[r²SCAN+rVV10] tetragonal (P42/nmc) Hf0.5Zr0.5O2 with Yb on 18.8% of the cation sites and compensating vacancies on 4.69% of the O sites, stress-free, one quasi-random Hf13Zr13Yb6O61 cell (remark: nearer to cubic than to tetragonal): effective coordination of Yb atoms = 7.5, mean bond length of ytterbium atoms = 2.289 Å, effective coordination of Hf atoms = 6.7, mean bond length of hafnium atoms = 2.137 Å, effective coordination of Zr atoms = 6.9, mean bond length of zirconium atoms = 2.160 Å
[r²SCAN+rVV10] tetragonal (P42/nmc) ZrO2 with Yb on 12.5% of the cation sites and compensating vacancies on 3.12% of the O sites, stress-free, one quasi-random Zr28Yb4O62 cell: effective coordination of Yb atoms = 7.7, mean bond length of ytterbium atoms = 2.301 Å, effective coordination of Zr atoms = 6.8, mean bond length of zirconium atoms = 2.157 Å, effective coordination of O atoms = 3.5, mean bond length of oxygen atoms = 2.172 Å
[r²SCAN+rVV10] HfO2 in the orthorhombic Pbcn structure with 6.25% Yb on the cation sublattice and 1.56% charge-compensating vacancies on the O sublattice, stress-free, one quasi-random Hf30Yb2O63 cell: effective coordination of Yb atoms = 5.4, mean bond length of ytterbium atoms = 2.200 Å, effective coordination of Hf atoms = 5.8, mean bond length of hafnium atoms = 2.080 Å, effective coordination of O atoms = 2.9, mean bond length of oxygen atoms = 2.085 Å
[r²SCAN+rVV10] Yb-doped, O-deficient tetragonal Hf0.5Zr0.5O2 (P42/nmc) with Yb on 6.25% of cation sites and compensating vacancies on 1.56% of O sites, stress-free, one quasi-random Hf15Zr15Yb2O63 cell: effective coordination of Yb atoms = 7.6, mean bond length of ytterbium atoms = 2.290 Å, effective coordination of Hf atoms = 6.6, mean bond length of hafnium atoms = 2.138 Å, effective coordination of Zr atoms = 6.9, mean bond length of zirconium atoms = 2.162 Å